Simulation summary

[Mn(NH3)6]³⁺ in aqueous solution, high-spin octahedral, S = 2 by B3LYP-D4/C-PCM with 12 explicit outer waters → average Mn–NH3 bond length 2.131 Å, number of solute–outer water hydrogen bonds with the solute as donor 8, number of H-bonds accepted from outer-shell waters 0.00
aqueous [Mn(NH3)3(H2O)3]³⁺, octahedral, quintet by B3LYP-D4/C-PCM with 12 explicit outer waters → average Mn–NH3 bond length 2.034 Å, mean Mn–O(aqua) distance 2.163 Å, number of solute–outer water hydrogen bonds with the solute as donor 12, number of H-bonds accepted from outer-shell waters 2
aqueous [Mn(NH3)2(OH)(H2O)3]⁺, octahedral, sextet by B3LYP-D4/C-PCM with 12 explicit outer waters → average Mn–NH3 bond length 2.259 Å, average Mn–OH bond length 2.137 Å, mean Mn–O(aqua) distance 2.305 Å, number of solute–outer water hydrogen bonds with the solute as donor 7, number of H-bonds accepted from outer-shell waters 4